Simulation summary

Formula; Symmetry; System; Functional; Remark; Result; experiment
hexagonal LuPtAs; P-6m2, hexagonal; (11-22) slab; r2SCAN; -; surface energy per unit area 1.02 J/m^2; -
orthorhombic Y3Ni13Ru2; Cmmm, orthorhombic; H(i); r2SCAN; -; "H binding energy (one added atom) 0.06 eV; volume change on inserting one H atom 2.4 Å^3; change in total magnetic moment of the cell on adding one H atom -0.55 Bohr magnetons; net magnetic moment reduction caused by one added H atom 0.55 Bohr magnetons"; -
tetragonal AgRe2N4; I-42m, tetragonal; -; r2SCAN; -; volume 15.2 Å3/atom; -
orthorhombic Ta2Te2O9; Pbcn, orthorhombic; -; HSE06; -; theoretical electronic band gap 4.39 eV; -
rhombohedral Zr4O4Se3S; R3, rhombohedral; -; r2SCAN; -; ΔEf -2.67 eV atom⁻¹; -
rhombohedral NiIr3Pt3Au3; R-3m, rhombohedral; -; r2SCAN; -; "modulus of rigidity 68 GPa; Young's modulus E 186 GPa"; -
rhombohedral Bi3InTe6; R3m, rhombohedral; -; HSE06; -; "theoretical minimum direct energy gap 0.95 eV; theoretical fundamental gap including spin–orbit effects 0.00 eV"; -
Mg2RuCl6; C2/m; -; HSE06; -; theoretical electronic band gap 3.67 eV; -
orthorhombic ScW2B4; Immm, orthorhombic; -; r2SCAN; -; ΔEf -0.66 eV atom⁻¹; -
monoclinic MnTiO4; P2_1/m, monoclinic; -; r²SCAN+U; -; "modulus of rigidity 68 GPa; Young's modulus E 175 GPa"; -
tetragonal Ti2CN; I4_1/amd, tetragonal; -; r2SCAN; 100% if the elements aren't told apart; dominant facet family's share of the equilibrium crystal shape (ECS) area 67 %; -
In4Al2S9; P21; -; r²SCAN+rVV10; -; "modulus of rigidity 18 GPa; Young's modulus E 45 GPa"; -
YAsO4; P4/nbm; -; r2SCAN; -; ΔEf -2.56 eV atom⁻¹; -
orthorhombic KSiON; Cmce, orthorhombic; -; HSE06; -; theoretical minimum direct energy gap 4.37 eV; -
Ag4V2O7; C2; -; r2SCAN; -; ΔEf -1.45 eV atom⁻¹; -
AcGaAs2; Pnma; -; HSE06; -; magnetic moment 0.00 μ_B/atom; -
TiCl2; P63/mmc; -; HSE06; -; theoretical minimum direct energy gap 1.36 eV; -
tetragonal MgGaAl2; P4/mmm, tetragonal; (1 1 2) slab; r2SCAN; -; surface energy per unit area 0.70 J/m^2; -
trigonal Li3Ti4Cl11; P3, trigonal; -; rev-vdW-DF2; -; ΔEf -1.76 eV atom⁻¹; -
orthorhombic LaRuSi2; Cmcm, orthorhombic; compare: structure; PBEsol; -; "volume V from the PBE functional revised for solids (PBEsol) 18.67 Å3/atom; E_form at the PBEsol level -0.853 eV atom⁻¹"; -
rhombohedral K2TaNbO6; R3, rhombohedral; -; HSE06; -; "theoretical minimum direct energy gap 5.88 eV; theoretical fundamental gap including spin–orbit effects 5.74 eV; density 4.87 g/cc; energy relative to the most stable decomposition products 8 meV per atom"; KTa0.5Nb0.5O3 (alloy): band gap = 3.6 eV
hexagonal Ca3Pd15Bi2; P6_3/mmc, hexagonal; -; r2SCAN; -; magnetic moment 0.00 μ_B/atom; -
Nb16N17; I-4m2; -; PBEsol; -; ΔEf -1.29 eV atom⁻¹; -
CaSc7V7O28(SO4); Cm; (010) surface; r2SCAN; -; surface energy per unit area 0.60 J/m^2; -
trigonal Bi2In2Se5; P-3m1, trigonal; -; r²SCAN+rVV10; -; theoretical electronic band gap 0.00 eV; -
Na4Ga3Ge3O12(OH); Cc; -; r2SCAN; -; K0 54 GPa; -
RbNbSe2; R3m; -; r²SCAN+rVV10; -; E_form of the lowest-energy stoichiometric antisite pair 6.82 eV; -
rhombohedral Ca4HfP2Se3; R-3m, rhombohedral; -; r²SCAN+rVV10; -; K0 68 GPa; -
monoclinic BaScThZrN4; P2/m, monoclinic; -; r2SCAN; -; K0 158 GPa; -
Zr2Be4H3; P6/mmm; -; r2SCAN; -; "modulus of rigidity 123 GPa; Young's modulus E 284 GPa"; -
ScVSi; P4/nmm; (001) surface; r2SCAN; -; surface energy per unit area 1.12 J/m^2; -
hexagonal Ni7B3; P6_3mc, hexagonal; slab: large; r2SCAN; -; difference in adsorption energies (N minus O) at the r²SCAN level 0.06 eV; -